| compound | space group | case | functional | remark | result |
|---|---|---|---|---|---|
| hexagonal Mn3Ge | P63/mmc | dilute Bi solute | r²SCAN | it replaces Ge; with a chemical potential of -0.48 eV for the replaced atom | heat of solution from its element 1.43 eV |
| Cs2SnI6 | Fm-3m | (331) surface, ending in 2 I (out of CsI3) over CsI (out of CsI3) and Sn | r2SCAN+rVV10 | - | outer atoms move out from slab middle (I) -0.03 Å |
| monoclinic Ti2VO5 | No. 15 | (132) facet, outermost layer Ti2VO5, subsurface Ti2VO5, from the bulk band edges | r2SCAN+U | - | ionization energy 4.5 eV |
| WMo3S8 | P-6m2 | (0001) surface, ending in S over Mo, S, S, Mo, S, S and Mo, from the bulk band edges | r2SCAN+rVV10 | - | ionization energy 5.4 eV |
| hexagonal La3AgSiS7 | No. 173 | Zr atom occupying a La lattice site | r2SCAN with HSE06 band edges | further charges may be stable | transition level above valence band (+1/0) 2.11 eV; transition level below conduction band (+1/0) 0.69 eV |
| alpha-Al2O3 | No. 167 | C atom occupying an Al lattice site paired with an O vacancy | r²SCAN | C_Al–v_O(-4) can rearrange into a lower defect; C_Al–v_O(-4) may not be converged; C_Al–v_O can rearrange into a lower defect; the host may rearrange around C_Al–v_O(-4) | metastable transition level above valence band (-3/-4) 5.95 eV |
| monoclinic Y2MgVO6 | No. 14 | (010) facet, outermost layer 2 O, subsurface Y | r2SCAN+U | - | outer atoms move out from slab middle (O) -0.24 Å |
| hexagonal HfPtAl | No. 190 | (10-10) facet, outermost layer Hf, subsurface Hf and 2 Pt | r²SCAN | - | tensile surface stress averaged over directions 1.9 N/m |
| α-MoB | - | (101) facet, outermost layer Mo, subsurface B and Mo | r²SCAN | - | surface energy 3.7 J/m² |
| IrSn4 | Ccce | (110) surface, ending in Sn over Sn and Ir | r²SCAN | - | tensile surface stress averaged over directions -0.1 N/m |
| Cr3SBr4Cl3 | P3m1 | - | r2SCAN+U+rVV10 | - | layer thickness between outermost nuclei 2.84 Å; layer strain when freed 0.0 %; layer spacing in the crystal 5.90 Å; shortest contact between layers 3.64 Å |
| InGaAs2 | - | Zr migration by the interstitial mechanism, ordered zinc-blende, charge +2 | RPA+ on HSE06's orbitals | The program warned of gap_may_close | migration barrier (within the (0 0 1) plane) 1.07 eV |
| rhombohedral DyOF | - | S atom occupying a F lattice site, in the growth that favours it most | r2SCAN with HSE06 band edges | further charges may be stable | formation energy with Fermi level at valence band top (charge +3) -2.25 eV; formation energy with Fermi level at valence band top (charge +2) -0.01 eV; formation energy with Fermi level at valence band top (charge +1) 1.31 eV; formation energy with Fermi level at valence band top (charge 0) 3.88 eV; formation energy with Fermi level at valence band top (charge -1) 6.08 eV |
| monoclinic C4H3KN2O4 | No. 15 | (100) facet, outermost layer OH, subsurface O, from the bulk band edges | HSE06 | - | ionization energy 6.7 eV |
| orthorhombic MgNiGe | No. 62 | (101) facet, outermost layer Mg2Ge, subsurface Ni | r²SCAN | - | work function 3.7 eV |
| triclinic Mg2B2O5 | - | Si atom occupying a B lattice site, site 2i at 0.2 0.68 0.36, in the growth that favours it most | r2SCAN with HSE06 band edges | - | formation energy with Fermi level in mid gap 1.25 eV |
| B1 CdS | - | Cd vacancy | r2SCAN with HSE06 band edges | further charges may be stable | transition level above valence band (+4/+2) 0.29 eV; transition level below conduction band (+4/+2) 0.94 eV; transition level above valence band (+2/-2) 0.62 eV; transition level below conduction band (+2/-2) 0.61 eV |
| monoclinic Ba2SrCu3F14 | No. 15 | neutral Cu vacancy, site 4a at 0 0 0, Cu-rich | r²SCAN | - | unrelaxed formation energy 7.18 eV |
| Pu2C3-type Y2C3 | - | Cu as a dilute alloying solute | r²SCAN | it replaces C; with a chemical potential of -0.32 eV for the replaced atom | heat of solution from its element 1.69 eV |
| cubic ordered Ga0.25Al0.75As | No. 215 | Fe atom occupying a Ga lattice site | r2SCAN with HSE06 band edges | - | unpaired electrons (charge 0) 5; unpaired electrons (charge -1) 4 |
| InGaZnO4 | P2/m | Sn on In's site next to a vacancy of In, an ordered alloy | r²SCAN | - | binding energy (positive if they attract) (Sn_In(+1) + v_In(-2) → Sn_In–v_In(-1)) 0.96 eV; binding energy (positive if they attract) (Sn_In(+1) + v_In(-3) → Sn_In–v_In(-2)) 1.22 eV |
| trigonal LaScNi2Ga2 | No. 164 | (10-11) facet, outermost layer Sc, subsurface Ni | r²SCAN | - | work function 2.8 eV |
| rhombohedral CuGeAsS | No. 160 | Ge antisite on the Cu site, in the growth that favours it most | r2SCAN with HSE06 band edges | further charges may be stable | formation energy with Fermi level at valence band top (charge +1) 1.58 eV; formation energy with Fermi level at valence band top (charge 0) 1.95 eV |
| rhombohedral Sc3In3ZrSe8 | No. 166 | F atom occupying a Se lattice site, site 6c at 0 0 0.23, in the growth that favours it most | r2SCAN+rVV10 with HSE06 band edges | - | formation energy with Fermi level at valence band top (charge +1) 1.08 eV; formation energy with Fermi level at valence band top (charge 0) 1.36 eV |
| rhombohedral Y2CoRu3 | No. 166 | (10-11) facet, outermost layer a half-occupied layer of Ru, subsurface Y | r²SCAN | - | work function 2.9 eV |
| orthorhombic LaGe | No. 62 | V_Ge migration, path: the easiest that leads in all three directions | r2SCAN on a learned potential's paths | - | migration barrier in all three directions 2.68 eV |
| w-BN | - | N vacancy, in the growth that favours it most | r2SCAN with HSE06 band edges | further charges may be stable | formation energy with Fermi level at valence band top (charge -3) 18.40 eV |
| β-Cs2SO4 | - | O vacancy, site 4c at 0.44 0.25 0.59 | r2SCAN with HSE06 band edges | further charges may be stable; From another starting structure this defect rearranged the whole cell, so a lower form exists, its energies are upper limits, and its levels may be wrong | transition level above valence band (+1/0) 1.85 eV; transition level below conduction band (+1/0) 5.17 eV |
| orthorhombic AgC2N3 | No. 62 | (010) facet, outermost layer AgC2N3, subsurface AgC2N3, from the bulk band edges | r2SCAN+rVV10 | - | electron affinity 2.6 eV |
| inverse perovskite K3AuO | - | (100) facet, outermost layer KAu, subsurface K2O, from the bulk band edges | HSE06 | - | electron affinity 2.0 eV |
| tetragonal LaOF | - | F self-interstitial, in the growth that favours it most | r2SCAN with HSE06 band edges | further charges may be stable | formation energy with Fermi level in mid gap -0.05 eV |
| orthorhombic Bi3GaS6 | No. 36 | Sn atom occupying a Bi lattice site, site 8b at 0.19 0.4 0.07 | r2SCAN+rVV10 with HSE06 band edges | - | emission width at 300 K (electron capture at charge 0) 0.34 eV |